HfTi5In6 (space group Immm), (001) surface, 19.0 Å film by MVS -> calculated band gap 0.00 eV
(100)-oriented Co₂NiAgAl₄ surface (space group Cmmm), 12.1 Å slab by HSE06 -> calculated band gap 0.00 eV
(100)-oriented SrPt₂ZnGe surface (space group I4̄m2), 10.8 Å slab by HISS -> calculated band gap 0.00 eV
AuLi₄ (space group I4/m) by HSEsol+SOC -> calculated band gap 0.00 eV
(001)-oriented PbSnSe₂ surface (space group Cmmm), 15.1 Å slab by r2SCAN+rVV10 -> calculated band gap 0.42 eV
KLiTa2O6 (space group R3) by r²SCAN -> calculated band gap 3.02 eV
(110)-oriented AgCu₃ surface (space group P4/mmm), 5.7 Å slab by HSE12 -> calculated band gap 0.00 eV
KBaBi, (11-20) film, about 12 Å thick, with Au for the outermost K by N12-SX -> calculated band gap 0.00 eV
(112̄0)-oriented CaLaAsSe surface (space group R3m), 8.6 Å slab by HISS -> calculated band gap 1.69 eV
Mg₄CdGeS₄Te₂ (space group Cm) by r²SCAN -> calculated band gap 0.60 eV
(0001)-oriented Pd₃In surface (space group P6₃/mmc), 11.3 Å slab by PBEsol+DMFT -> calculated band gap 0.00 eV
ZrPb (space group Pnma) by r²SCAN -> calculated band gap 0.00 eV